First-principles data

Q: What does r²SCAN give for OsY2LiO6 (space group P21/c, No. 14)?
A: The distance to the next valence band of its spin is 0.12 eV.

Q: What does r2SCAN+U+rVV10 give for SnCrRbCl6 (space group P312, No. 149)?
A: The distance to the next valence band of its spin is 0.06 eV.

Task: estimate the r²SCAN result for RhSrF6 (space group Fm-3m, No. 225).
Answer: distance to the next valence band of its spin 0.00 eV

Task: estimate the r2SCAN+U result for Na3CeI6 (space group C2).
Answer: distance to the next valence band of its spin 0.58 eV and distance to the valence top of the other spin 0.59 eV

Task: estimate the r2SCAN+rVV10 result for U2YTl3Se6 (space group C2/m, No. 12).
Answer: distance to the next valence band of its spin 0.00 eV

Task: estimate the r²SCAN result for Fr2AmO4 (space group I4/mmm).
Answer: distance to the next valence band of its spin 0.15 eV

Q: What does r2SCAN+U+rVV10 give for VTlCl4 (space group I41/amd, No. 141)?
A: The distance to the next valence band of its spin is 0.14 eV.

Task: estimate the r2SCAN+U result for Fe2MgBa2B2P4O18 (space group P-1, No. 2).
Answer: distance to the next valence band of its spin 1.27 eV

Task: estimate the r2SCAN+U result for ReCrSrO6 (space group P312, No. 149).
Answer: distance to the next valence band of its spin 0.01 eV

Task: estimate the r2SCAN+U result for Na3LiZnFeO6 (space group C2).
Answer: distance to the next valence band of its spin 0.06 eV

Q: What does r²SCAN give for RhCeSe3 (space group Pnma, No. 62)?
A: The distance to the next valence band of its spin is 0.09 eV.

Task: estimate the r2SCAN+U result for Cs3CeAc2O6 (space group C2/m).
Answer: distance to the next valence band of its spin 2.56 eV and distance to the valence top of the other spin 2.56 eV

Task: estimate the r2SCAN+rVV10 result for PuAuKSe3 (space group Cmcm, No. 63).
Answer: distance to the next valence band of its spin 0.15 eV

Task: estimate the r2SCAN+rVV10 result for Rb2PuSnSe4 (space group P2/m).
Answer: distance to the next valence band of its spin 0.00 eV

Q: What does r2SCAN+rVV10 give for C9H10CeNO12 (space group P-1, No. 2)?
A: The distance to the next valence band of its spin is 2.90 eV.

Task: estimate the r2SCAN+U result for Mn4ZnO8 (space group R-3m, No. 166).
Answer: distance to the next valence band of its spin 0.63 eV

Task: estimate the r2SCAN+U result for FeLi4SbO6 (space group C2, No. 5).
Answer: distance to the next valence band of its spin 0.01 eV

Task: estimate the r²SCAN result for Np2LiK3O6 (space group C2/m, No. 12).
Answer: distance to the next valence band of its spin 0.00 eV

Task: estimate the r²SCAN result for NbYbSr2O6 (space group P21/c, No. 14).
Answer: distance to the next valence band of its spin 0.00 eV

Task: estimate the r2SCAN+U result for magnesium manganese(III) oxide (space group Cc, No. 9).
Answer: distance to the next valence band of its spin 0.04 eV

Task: estimate the r²SCAN result for GdYO3 (space group Pnma).
Answer: distance to the next valence band of its spin 0.00 eV

Q: What does r2SCAN+rVV10 give for C4H6CoN14 (space group P-1, No. 2)?
A: The distance to the next valence band of its spin is 0.04 eV.

Q: What does r²SCAN give for Ru2BaO6 (space group P-31m, No. 162)?
A: The distance to the next valence band of its spin is 0.56 eV.

Q: What does r2SCAN+U+rVV10 give for FeTl2Cl3F (space group Immm, No. 71)?
A: The distance to the next valence band of its spin is 0.64 eV.